Calculated properties

With harmonic transition-state theory on r2SCAN+rVV10//rev-vdW-DF2, we obtain for the conversion of adsorbed HCOOH and adsorbed chlorine into adsorbed HCOO and adsorbed HCl on Mo(321) (remark: the same calculation in rev-vdW-DF2 missed its lab check on barriers) a 200 °C forward rate constant per site at unit coverages, log10(k/s⁻¹) of -3.5, a 300 °C forward rate constant per site at unit coverages, log10(k/s⁻¹) of -0.6, a 400 °C forward rate constant per site at unit coverages, log10(k/s⁻¹) of 1.4 and a log10 of the reverse rate coefficient in s⁻¹ per surface site at 300 °C, for unit coverages of the reacting species of 10.8.

With harmonic transition-state theory on optB88-vdW//rev-vdW-DF2, we obtain for O loss from CH3NC(CH3)(O)NCH3* to give Me-amd* + O* on the Ru(10-15) facet (Me-amd: N,N'-dimethylacetamidinate) (remark: the same calculation in rev-vdW-DF2 missed its lab check on barriers) a log10 k_fwd (s⁻¹) at 200 °C of 9.0, a log10 k_fwd (s⁻¹) at 300 °C of 9.8, a log10 k_fwd (s⁻¹) at 400 °C of 10.4 and a log10 of the reverse rate coefficient in s⁻¹ per surface site at 300 °C, for unit coverages of the reacting species of -5.3.

With harmonic transition-state theory on RPBE//rev-vdW-DF2, we obtain for Ir(CH2CHCH2)(CO)2* → Ir(CO)2* + CH2CHCH2* on Ir(211) a log10 k_fwd (s⁻¹) at 200 °C of 9.6, a log10 k_fwd (s⁻¹) at 300 °C of 10.3, a log10 k_fwd (s⁻¹) at 400 °C of 10.7 and a log10 of the reverse rate coefficient in s⁻¹ per surface site at 300 °C, for unit coverages of the reacting species of 1.9.

With harmonic transition-state theory on rev-vdW-DF2, we obtain for the reaction Rh(hfac)* + H* → Rh* + Hhfac* on Rh(211) (Hhfac: hexafluoroacetylacetone (enol), hfac: hexafluoroacetylacetonate) (remark: this method missed its lab check on barriers; the saddle is only one stage's, and another may be higher; DFT didn't follow the whole path) a 200 °C forward rate constant per site at unit coverages, log10(k/s⁻¹) of 3.0, a 300 °C forward rate constant per site at unit coverages, log10(k/s⁻¹) of 4.9, a 400 °C forward rate constant per site at unit coverages, log10(k/s⁻¹) of 6.2 and a log10 of the reverse rate coefficient in s⁻¹ per surface site at 300 °C, for unit coverages of the reacting species of 7.8.

Calculations on the reaction NH* + O* → OH* + N* on Mo/Si-terminated tetragonal MoSi2(110) with harmonic transition-state theory on rev-vdW-DF2 (remark: this method missed its lab check on barriers) yield a 200 °C forward rate constant per site at unit coverages, log10(k/s⁻¹) of 0.8, a 300 °C forward rate constant per site at unit coverages, log10(k/s⁻¹) of 2.9, a 400 °C forward rate constant per site at unit coverages, log10(k/s⁻¹) of 4.3 and a log10 of the reverse rate coefficient in s⁻¹ per surface site at 300 °C, for unit coverages of the reacting species of 7.7.